DFT results

formula  space group  case  method  remark  result
orthorhombic Co₅Ni₃Pt₂  Amm2  [010], [001] shear strain component = +4.5%  r²SCAN  -  mean distance to the nearest neighbour 2.459 Å; shortest distance from Ni to its first shell of neighbours 2.358 Å; longest distance from Ni to its first shell of neighbours 2.740 Å
rhombohedral ZnCuHf₂O₆  R3  -  r²SCAN  doubtful  mean distance to the nearest neighbour 2.031 Å; lattice constant c 13.96 Å; mean distance from the Hf site to its 6 nearest neighbours 2.084 Å
orthorhombic Ti₅TaRu₆  Cmmm  -3% (100) biaxial strain, out-of-plane dimension fixed  r²SCAN  -  mean distance to the nearest neighbour 2.580 Å; shortest distance from Ru to its first shell of neighbours 2.573 Å; longest distance from Ru to its first shell of neighbours 2.655 Å
tetragonal Zr₄TiMg₅  P4/mmm  +2% (001) biaxial strain, out-of-plane dimension fixed  r²SCAN  -  mean distance to the nearest neighbour 3.047 Å; shortest distance from Ti to its first shell of neighbours 2.974 Å; longest distance from Ti to its first shell of neighbours 2.974 Å
orthorhombic Ge₂SnSiO₈  Pmmm  +2% uniaxial deformation along [001], cell otherwise fixed  r²SCAN  -  mean distance to the nearest neighbour 1.863 Å; shortest distance from O to its first shell of neighbours 1.755 Å; longest distance from O to its first shell of neighbours 2.054 Å
triclinic InSeO₃H  P1̄  cell parameters taken from InSeO₃F  GGA-PBEsol  -  mean distance to the nearest neighbour 1.743 Å; mean distance from the H site to its 2 nearest neighbours 2.092 Å
monoclinic Te₂I  C2/m  [001], [010] shear strain component = +2.25%  HSE06+D3  -  mean distance to the nearest neighbour 2.922 Å; shortest distance from Te to its first shell of neighbours 2.806 Å; longest distance from Te to its first shell of neighbours 3.080 Å
orthorhombic SiSe₂  -  +3% (001) biaxial strain, out-of-plane dimension fixed  r2SCAN+D3(BJ)  -  mean distance to the nearest neighbour 2.282 Å; shortest distance from Si to its first shell of neighbours 2.282 Å; longest distance from Si to its first shell of neighbours 2.282 Å